DFT results

## cubic AlBa2BiO6 in #225
HSE06 hybrid DFT results
electron band mass: 0.19 m0

## trigonal S5SeSn2Zr in #156, (0001) plane strained biaxially by +0.8%
HSE06+D3(BJ) results
lowest Γ-point phonon frequency excluding acoustic modes (imaginary reported as negative): 26.87 cm-1

## rhombohedral BiRbSeTe in #160, constrained to the RbBiSTe lattice
r2SCAN meta-GGA results
remark: without LO-TO splitting
highest phonon wavenumber at q = 0 (without LO–TO splitting): 153 cm-1

## hexagonal Hg3Pt2Sr in #191
SevenNet-l3i5 (machine-learned potential) results
B_0: 78 GPa

## trigonal Hf2SSe5V in #156, constrained to the Hf2SnSSe5 lattice
HSE06 hybrid DFT results
magnetic moment per atom: 0.11 μ_B/atom

## tetragonal GeMg2P4Sn in #82
mBJ results
remark: doubtful
electron band mass: 0.50 m0

## tetragonal GeMgN2 in #122, (110) plane strained biaxially by -1.2%
r2SCAN meta-GGA results
energy relative to the unstrained structure: 3.459 meV atom⁻¹
avg. in-plane stress (+ = tension): -3.682 GPa

## rhombohedral Cd4S6SeZn3 in #160, (0001) plane strained biaxially by +0.5%
HSE06 hybrid DFT results
cell volume per atom: 23.7 Å^3/atom